{"formula": "CuAl2-type Ta₂Ni", "case": "(301)-oriented surface, without spin polarization", "xc": "r2SCAN", "E_vac − EF [eV]": 4.03}
{"formula": "orthorhombic zinc silicon nitride", "sg": "Pna2₁", "xc": "a search for surface states (r²SCAN)", "theoretical band gap narrowing due to unoccupied surface states [eV]": 0.58, "theoretical extent of occupied surface states into the band gap [eV]": 0.77, "theoretical portion of the bandgap spanned by surface states [eV]": 1.35}
{"formula": "ScAl₂CON", "sg": "P6₃mc", "xc": "r2SCAN", "density [g cm⁻³]": 3.49, "decomposition energy (negative if stable) [meV/atom]": 10, "cohesive energy of the solid [eV per atom]": 6.23}
{"formula": "ilmenite-type ZnGeO3", "sg": "R-3", "xc": "HSE06", "theoretical min. direct gap [eV]": 4.64, "theoretical Eg^SOC [eV]": 4.45, "density [g cm⁻³]": 6.25, "decomposition energy (negative if stable) [meV/atom]": 37}
{"formula": "ErBiO₃", "sg": "R3c", "case": "(112̄0)-oriented surface", "xc": "r2SCAN", "remark": "on (11−20), with the saddle 0.04 eV below the gas", "r2SCAN E_act for surface dissociation of H₂ (gas-phase initial state) [eV]": 0}
{"formula": "TiTaSe", "sg": "P4/nmm", "xc": "optB86b-vdW", "density [g cm⁻³]": 9.31, "decomposition energy (negative if stable) [meV/atom]": 32, "DOS at the Fermi level [per eV per atom]": 0.58}
{"formula": "Cu3AlSe4", "sg": "I-42m", "case": "neutral Cu vacancy", "xc": "r2SCAN", "vacancy-induced change in total magnetic moment [Bohr magnetons]": 0.00}
{"formula": "Ho₂PdO₄", "sg": "Cmce", "xc": "r2SCAN", "remark": "4f moments left out", "total magnetic moment per atom [Bohr magnetons per atom]": 0.00}